Calculated properties

* bare a-Al2O3, Cl atom (in Cl3Hf; bonded to Hf; Cl-Hf 2.35 Å) of reacted HfCl4 (split into Cl3Hf (on Al and O) and Cl (on Al)), coverage = 0.90/nm2: r²SCAN+rVV10 (remark: one small patch, and a learned potential made the glass; other products may be lower) height relative to the topmost heavy atom of the surface before adsorption 1.7 Å
* bare m-HfO2(001) surface, Mo atom (bonded to 2 O and 2 Cl, and to 2 O of the surface) of intact adsorbed MoO2Cl2, coverage = 0.95/nm2: r²SCAN+rVV10 (remark: the surface is metastable, as it has a lower form; partly dissociated, with a bond stretched by over 18%; at best metastable, as a reacted form is lower; a bond of the surface opens) height relative to the topmost heavy atom of the surface before adsorption 1.5 Å
* α-cristobalite SiO2(101) with 4.9 Q³ silanols/nm², Cl atom (bonded to Nb; Cl-Nb 2.26 Å) of intact adsorbed NbCl5, coverage = 0.61/nm2: r²SCAN+rVV10 height relative to the topmost heavy atom of the surface before adsorption 4.1 Å
* bare (110) face of NiAl, B atom (in B2H5; bonded to 3 H and B, and to 2 Ni and Al of the surface) of reacted B2H6 (split into B2H5 (on Al and Ni) and H (on Ni)), coverage = 1.08/nm2: r²SCAN+rVV10 (remark: other products may be lower) height relative to the topmost heavy atom of the surface before adsorption 1.5 Å
* TiSi2(001) (Strukturbericht C54, clean surface), Cl atom (bonded to Si, and to Ti of the surface; Cl-Si 2.45 Å, Cl-surface Ti 2.42 Å; one of 2 alike) of intact adsorbed Si2Cl6, coverage = 0.64/nm2: r²SCAN+rVV10 (remark: the thin slab distorts; the surface is metastable, as it has a lower form; partly dissociated, with a bond stretched by over 18%; at best metastable, as a reacted form is lower; a bond of the surface opens) height relative to the topmost heavy atom of the surface before adsorption 2.3 Å
* (2×2)-O_fcc/Ir(111) at θ_O = 0.25, Cl atom (bonded to Ta; Cl-Ta 2.34 Å) of intact adsorbed TaCl5, coverage = 0.98/nm2: r²SCAN+rVV10 (remark: at best metastable, as a reacted form is lower; a bond of the surface opens) height relative to the topmost heavy atom of the surface before adsorption 3.9 Å
* bare (10-10) face of AlN, F atom (in F4W; bonded to W; F-W 1.87 Å) of reacted WF6 (split into F4W (on Al and N) and 2 × F (on Al)), coverage = 1.08/nm2: r²SCAN+rVV10 (remark: other products may be lower) height relative to the topmost heavy atom of the surface before adsorption 3.2 Å
* adsorbate-free W (110) facet, F atom (bonded to Si, and to W of the surface; F-Si 1.70 Å, F-surface W 2.22 Å) of intact adsorbed SiF4, coverage = 0.88/nm2: r²SCAN+rVV10 (remark: partly dissociated, with a bond stretched by over 18%; at best metastable, as a reacted form is lower) height relative to the topmost heavy atom of the surface before adsorption 2.2 Å
* adsorbate-free Mo (110) facet, C atom (bonded to O and Mo, and to 3 Mo of the surface; C-O 1.25 Å, C-Mo 2.26 Å, C-surface Mo 2.07 to 2.62 Å) of intact adsorbed Mo(CO)6, coverage = 0.89/nm2: r²SCAN+rVV10 (remark: partly dissociated, with a bond stretched by over 18%) height relative to the topmost heavy atom of the surface before adsorption 1.7 Å
* bare CoSi2(111) slab whose topmost trilayer is Si–Co–Si, F atom (bonded to Ti; F-Ti 1.76 Å) of intact adsorbed TiF4, coverage = 0.91/nm2: r²SCAN+rVV10 height relative to the topmost heavy atom of the surface before adsorption 3.0 Å
* silicon (100) surface in the 2×1 reconstruction with one chlorine atom bonded to each dimer atom, F atom (bonded to Hf; F-Hf 1.88 Å; one of 3 alike) of intact adsorbed HfF4, coverage = 0.85/nm2: r²SCAN+rVV10 (remark: at best metastable, as a reacted form is lower) height relative to the topmost heavy atom of the surface before adsorption 2.5 Å
* adsorbate-free Ru (0001) facet, O atom (in C5O5W; bonded to C, and to Ru of the surface; O-C 1.25 Å, O-surface Ru 2.16 Å) of reacted W(CO)6 (split into C5O5W (on Ru) and CO (on Ru)), coverage = 0.99/nm2: r²SCAN+rVV10 (remark: other products may be lower) height relative to the topmost heavy atom of the surface before adsorption 2.1 Å